- bilayer of WSiGeN4 (N-Si-N-W-N-Ge-N from the bottom) in AbBcBbA BcCaCcB stacking, stacking notation starts at the bottom, capitals mark anions: rev-vdW-DF2 with spin-orbit coupling (remark: not checked against measurements) VB maximum position w.r.t. the vacuum above the slab (at 0.03 of the Γ→K segment) -5.726 eV, projected weight of the highest-energy valence band state on layer 1 from the bottom 3 %, projected weight of the highest-energy valence band state on layer 2 from the bottom 97 %, vacuum-aligned CBM at K (top-side vacuum reference) -4.490 eV, layer 1 contribution to the CBM (layers counted from the bottom) 100 %, layer 2 contribution to the CBM (layers counted from the bottom) 0.00 %